Simulation summary

1T-hafnium ditelluride, Sb dopant on a Te site, 1 in 18 by SCAN+rVV10 -> substitution energy 1.41 eV
Hf4FeIr3 in I4/mmm, neutral Ir-on-Hf antisite, 32-atom cell, from the pure elements by DFT (r2SCAN) (remark: doubtful) -> formation energy 1.71 eV
orthorhombic Zr<sub>2</sub>CuAg<sub>3</sub>Si<sub>4</sub> in #21 by DFT (PBEsol) (remark: doubtful: it relaxed to a cell whose proportions differ from the given one's by over 8%) -> density of states within about 0.4 eV of the Fermi level 0.298 states/eV per atom, energy of mixing from ZrCu2Si2 and ZrAg2Si2 in the I4/mmm structure 19.03 meV/atom
CoPt2Ni4, (100) film, about 8 Å thick (on the ordered crystal's own axes) by DFT (PBEsol) -> lattice constant a 2.614 Å, lattice constant b 7.574 Å, mean distance to the nearest neighbour 2.466 Å, height between the outermost atoms 7.644 Å
orthorhombic SrPd<sub>2</sub>Bi in #33 by WC -> density of states within about 0.4 eV of the Fermi level 0.344 states/eV per atom
orthorhombic Hg<sub>3</sub>STe<sub>2</sub>(010) surface in #36, 3.8 Å film by HISS -> calculated band gap 1.92 eV
rhombohedral Ba<sub>3</sub>As<sub>2</sub>O<sub>8</sub> in #166, S dopant on an O site (2-fold site), 1 in 16 by MS-B86bl -> calculated widest gap near the Fermi level 3.784 eV, calculated gap between filled and empty levels 3.784 eV
orthorhombic K<sub>2</sub>PtSb<sub>2</sub>(100) surface in #63, 13.8 Å film by DFT (r2SCAN) -> surface energy 0.19 J/m2
KZnP, (11-20) film, about 10 Å thick (on the ordered crystal's own axes), with Rb for the outermost K by HISS -> calculated smallest direct gap 2.027 eV
tetragonal Hf<sub>2</sub>VGe<sub>2</sub> in #127 by DFT (PBEsol) -> volume 16.8 Å³/atom
hexagonal ZrCr<sub>6</sub>Ge<sub>6</sub> in #191, neutral interstitial C, 39-atom cell, from the pure elements by DFT (PBEsol) -> formation energy 2.47 eV
monoclinic ordered In<sub>0.25</sub>Al<sub>0.75</sub>BAs<sub>2</sub> in #8, S dopant on an As site (site 6 of 8), 1 in 24 by DFT (PBEsol) (remark: doubtful: it relaxed to a cell whose proportions differ from the given one's by over 8%) -> substitution energy 0.77 eV